Computed values

Compound, Symmetry, System, Functional, CBM effective mass [mₑ]
Sr3HfSnO7, "I4mm, tetragonal", ε_biax = +2.25% in the (001) plane, GGA-PBEsol, 0.44
GaVC2, "Cm, monoclinic", "biaxially strained by +4.5% in the (001) plane, cell otherwise fixed", r²SCAN, 1.22
Rb6BiAs, "P4/mmm, tetragonal", P = 6 GPa, PBE+D3(BJ), 0.16
ZnSnO2, P21/m, -, DFT-LDA, 0.44
In3AlP2As2, Pm, -, GGA-PBEsol, 0.04
GeSSe, P3m1, -, r2SCAN+D3(BJ), 0.35
monoclinic LiYO2, -, uniaxially strained by -3.6% along [010], GGA-PBEsol, 0.49
SnSi5C6, "P3m1, trigonal", ε_biax = +2.4% in the (0001) plane, GFN1-xTB (tight binding), 0.79